| crystal | symmetry | system | theory | remark | result |
|---|---|---|---|---|---|
| hydrogen at an interstitial site near the junction of monoclinic-phase HfO2(001) and amorphous SiO2 | - | within amorphous SiO2, 4.4 Å off interface 2, attached to 1 O in charge state q = +1, to 1 Si in charge state q = -1 | HISS | one site in one model; a metastable level in HSE06; the same calculation in HSE06 missed its lab check | Et − EV (0/-1, m-HfO2) 3.33 eV |
| molybdenite (MoS2) | P63/mmc | P_S-V_S complex, 2H polytype, at the measured lattice, charge -1, atom: S with 3 Mo at 2.36 to 2.37 Å, 3.2 Å from the defect | r²SCAN | - | net Bader charge on S in the ground state -0.67 e; S Bader charge variation ΔQ with respect to the perfect lattice -0.05 e |